First-principles data

InB4N2As3 (R3m) was studied in PBEsol, where its formation energy equals 0.09 eV per atom.
Within PBEsol, CuAgIn$_{2}$Se$_{4}$ (I$\bar{4}$) is found to have a volume of 25.6 Å³ per atom.
Within HSE12, HfNi6Ge (P-6m2) is found to have a volume of 11.8 Å³ per atom.
ordered Cd$_{0.2}$Hg$_{0.4}$Zn$_{0.4}$Se (I$\bar{4}$m2) (+1% isotropic strain within the (001) plane) was studied in PBEsol, where its volume equals 26.1 Å³ per atom.
Within PBEsol, GaBAs2 (R3m) is found to have a lowest optical phonon at the zone centre (negative if imaginary) of 81.31 cm⁻¹.
In4Te2SeS (R3m) was studied in HSE06+D3, where its calculated smallest direct gap equals 0.973 eV.
Within HSE06+D3, PbCdBr$_{2}$I$_{2}$ (C2/m) (under +2.25% shear between [010] and [001]) (remark: without LO-TO splitting) is found to have a highest zone-center phonon frequency of 134 cm⁻¹.
Within HSE06, MgGeAs$_{2}$ (Pna2$_{1}$) is found to have a volume of 24.8 Å³ per atom.
Within SOGGA11, Pb$_{2}$SrS$_{3}$ (Immm) (remark: without LO-TO splitting) is found to have a highest zone-center phonon frequency of 211 cm⁻¹.
ordered Zr$_{0.5}$Hf$_{0.5}$NbN$_{2}$ (P3m1) was studied in HSE06, where its formation energy equals -1.48 eV per atom.
CoNi$_{2}$Ga$_{3}$ (P4/mmm) was studied in AM05, where its density of states within about 0.2 eV of the Fermi level equals 0.557 states/eV per atom, its shear modulus (Hill average) equals 56.36 GPa, its Young's modulus (Hill average) equals 153.5 GPa, its elastic constant C11 equals 219.2 GPa, its elastic constant C12 equals 167.1 GPa and its elastic constant C13 equals 172.4 GPa.
Within PBEsol, Zr4Nb3 (I4/mmm) is found to have a bulk modulus of 121 GPa.